DFT results

Cr2Ir3Zn [P4/mmm]
functional: r2SCAN meta-GGA
C11: 437 GPa
C12: 82.9 GPa
C13: 193 GPa
C33: 291 GPa
C44: 155 GPa
C66: 104 GPa

monoclinic K2 Li2 Se4 U1 [C2/m]
functional: r²SCAN+rVV10
occupation n_3p per K atom: 6.0
centre of gravity of the occupied K 3p states with respect to the top of the valence band: -14.41 eV
occupation n_6d per U atom: 2.4
occupation n_5f per U atom: 2.9
centre of gravity of the occupied U 5f states with respect to the top of the valence band: -1.02 eV
occupation n_4p per Se atom: 4.9

monoclinic Al3 Ca2 Cu7 [P2/m]
functional: r2SCAN meta-GGA
remark: metallic, and in good metals electrons carry most of the heat
electronic contribution to the thermal conductivity at 300 K (Wiedemann–Franz law): 63 W m⁻¹ K⁻¹
Pugh's ratio B/G: 2.02
longitudinal elastic wave velocity (vl): 5.46 km s⁻¹
speed of sound (transverse waves): 2.98 km s⁻¹
mean sound speed: 3.32 km s⁻¹
Debye temperature θD: 395 K
κ_min: 1.0 W m⁻¹ K⁻¹

monoclinic Ce1 K3 Se6 Y2 [C2/m]
functional: r²SCAN+rVV10
electron effective mass mn* (density of states): 1.6 m₀
CB effective density of states at 300 K: 4.9e+19 cm^-3
gap to the next-higher conduction band in the same spin channel: 0.03 eV
spin splitting between the conduction band edges: 0.06 eV
hole density-of-states effective mass: 21 m₀
300 K effective density of valence-band states NV: 2.4e+21 cm^-3

tetragonal Cu1 Pd7 Sb2 [I4/mmm]
functional: r2SCAN meta-GGA
Fermi-level DOS including spin-orbit effects: 0.36 per eV per atom

orthorhombic Ag2 Ge1 Te4 Tl2 [Fmm2]
functional: r²SCAN+rVV10
principal EFG component Vzz at the Tl site: -5.90 ×10²¹ V/m²
Tl-site field-gradient asymmetry parameter: 0.79
principal EFG component Vzz at the Ag site: -3.01 ×10²¹ V/m²
Ag-site field-gradient asymmetry parameter: 0.27
principal EFG component Vzz at the Ge site: -1.10 ×10²¹ V/m²
Ge-site field-gradient asymmetry parameter: 0.77

YCuAl2 [Cmcm]
functional: r2SCAN meta-GGA
B0: 90 GPa

tetragonal Ag4 Au5 Pd1 [P4/mmm]
functional: r2SCAN meta-GGA
mean Bader charge on palladium atoms: 0.06 e
mean Bader charge on silver atoms: 0.22 e
mean Bader charge on gold atoms: -0.19 e

monoclinic C10H19N2O4P [P2_1]
functional: r²SCAN+rVV10 shifted to the HSE06 gap
direct absorption edge (α = 1 μm⁻¹): 6.42 eV
theoretical absorption onset relative to the band gap: 0.03 eV
direct absorption edge (α = 10 μm⁻¹): 6.77 eV
direct optical absorption coefficient α at λ = 589 nm: 0.00 per μm
limiting efficiency of a 0.5-micrometre-thick solar cell based on the direct absorption spectrum: 0.0 %

tetragonal C1 La2 Ru1 Zn1 [P4/mmm]
functional: r2SCAN meta-GGA
remark: metallic, and in good metals electrons carry most of the heat
Pugh's ratio B/G: 2.21
longitudinal elastic wave velocity (vl): 4.69 km s⁻¹
speed of sound (transverse waves): 2.49 km s⁻¹
mean sound speed: 2.78 km s⁻¹
Debye temperature θD: 295 K
κ_min: 0.68 W m⁻¹ K⁻¹

monoclinic Dy2 K3 O6 Pm1 [C2/m]
functional: r2SCAN meta-GGA
remark: 4f levels left out
energy above the ground-state hull: 4 meV/atom
theoretical density: 5.75 g/cm^3

BaLu2S4 [Pnma]
functional: r2SCAN meta-GGA
B0: 68 GPa

La4NSe2S [P2/m]
functional: r²SCAN+rVV10
daylight transmittance of a 10 nm film: 82 %
energy width ΔE of the hyperbolic window: 0.00 eV
average imaginary part of the interband relative permittivity (800–2500 nm): 24

tetragonal Ra3 S6 Sc2 [I4/mmm]
functional: r²SCAN+rVV10
mean Bader atomic volume of radium: 31.0 Å³
mean Bader atomic volume of scandium: 11.1 Å³
mean Bader atomic volume of sulfur: 33.4 Å³

orthorhombic Fe2 Ir1 Pt6 [Fmmm]
functional: r²SCAN + SOC
MAE/V: 2.90 MJ/m³
magnetic anisotropy energy (MAE): 1.2 meV per magnetic atom

tetragonal Co1 Fe8 [I4/mmm]
functional: r2SCAN meta-GGA
mean Bader charge on iron atoms: 0.03 e
mean Bader charge on cobalt atoms: -0.27 e